{"compound": "bare m-HfO2(-111) with adsorbed Cl2", "system": "associative (non-dissociative) adsorption at 0.76 nm⁻²", "method": "r2SCAN+rVV10", "remark": "at best metastable, as a reacted form is lower in r2SCAN+rVV10", "length of the shortest adsorbate-to-surface Cl-Hf bond [Å]": 2.65, "largest-magnitude change in Cl-Cl bond length on adsorption (signed) [Å]": 0.075}